First-principles data

crystal; space group; system; method; remark; result; experiment
La2FeAlO6; P4/mmm; at p = 3 GPa; GGA-PBE; doubtful; net spin moment 0.2 μ_B/atom; -
Na3As-type lithium phosphide; -; +1% biaxial strain parallel to (11-20), zero out-of-plane strain; MACE-MPA-0+D3(BJ) (machine-learned potential); without LO-TO splitting; highest Γ-point phonon frequency 490 cm^-1; -
InGa5N6; Cm; -; r²SCAN; -; "unit-cell parameter a 16.94 angstrom; length of lattice vector b 3.241 angstrom; c 5.280 angstrom; theoretical density 6.273 g/cm³; mean nearest-neighbour (NN) spacing 1.959 angstrom; β (conventional cell) 90.09 deg"; -
ordered Ga0.5Al0.5As; P-4m2; -; GW (G0W0 from PBEsol); doubtful: the step to a band edge, which was taken from another method's bands, may not hold here; theoretical band gap E_g 1.7 eV; -
ordered Cs0.5Rb0.5Cl; R-3m; -; GGA-PBE; -; bulk modulus K 13 GPa; -
tetragonal BiOI; P4/nmm; +1.6% biaxial strain in the (001) plane, other dimensions held; PBE+D3(BJ); without LO-TO splitting; highest Γ-point phonon frequency 417 cm^-1; -
ordered Ga0.5Al0.5N; P-4m2; -; GW (G0W0 from PBE); -; theoretical direct band gap 4.158 eV; -
tetragonal zirconia; -; -; revPBE; -; theoretical band gap E_g 4.1 eV; band gap 5.8 eV (tetragonal)
MoO2 (molybdenum dioxide); -; 2D slab, ε_biax = +1% in plane; RPBE; -; ionization energy 6.5 eV; -
ordered Ga0.5Al0.5Te; -; 2D slab, ε_biax = +1.6% in plane; MACE-MPA-0 (machine-learned potential); -; "E(ε) − E(0) 4.048 meV per atom; average in-plane stress σ_2D (+ tensile, − compressive) 1.059 N/m"; -
ordered CoGa0.5Al0.5; P4/mmm; +1% isotropic strain within the (110) plane; GGA-PBE; -; theoretical band gap E_g 0.0 eV; -
Pb2Bi; P6/mmm; -; SevenNet-0 (machine-learned potential); -; average volume per atom 32 Å³ per atom; -
InBNP; P3m1; -; PBE+D3(BJ); -; average volume per atom 14 Å³ per atom; -
WGeSi; I4mm; -; r²SCAN; -; E_f -0.1 eV per atom; -
CuCoPtNi; Pmmm; +1.5% biaxial strain parallel to (100), zero out-of-plane strain; PET-OMat-S (machine-learned potential); -; "E(ε) − E(0) 6.392 meV per atom; average in-plane stress (tensile positive) 5.334 GPa"; -
ordered Ge0.375Si0.625; Cm; +1.5% axial strain in the [100] direction; LDA; doubtful: the gap is so narrow that the bands may be inverted; m_e* 0.27 m₀; -
Ni6SbS2; I4mm; -; GGA-PBEsol; -; DOS near E_F (about ±0.2 eV) 0.814 states/eV per atom; -
K3MoI6; Fm-3m; -; LAK; -; m_e* 0.58 m₀; -
Hf2Mo2C3; R3m; -; PET-MAD-S 1.6 (machine-learned potential); -; "elastic modulus C11 378.3 GPa; elastic modulus C12 150.9 GPa; elastic modulus C13 141.8 GPa; elastic modulus C33 406.1 GPa; elastic modulus C44 -25.52 GPa"; -
BaCaMg4P4; P2/m; +1% biaxial strain in the (100) plane; HSE06@PBE; -; theoretical direct band gap 2.009 eV; -
MgSnGe2O4; I4mm; -; LDA; -; hole effective mass m_h* harmonically averaged over directions 0.865 m₀; -
PtSe; F-43m; -; HSE03; -; theoretical band gap E_g 0.0 eV; -
GeBiGaS4; I-4m2; -; PET-MAD-S 1.6 (machine-learned potential); -; average volume per atom 22 Å³ per atom; -
Sr2NbSnO6; P4/mmm; -; MACE-MPA-0 (machine-learned potential); -; bulk modulus K 132 GPa; -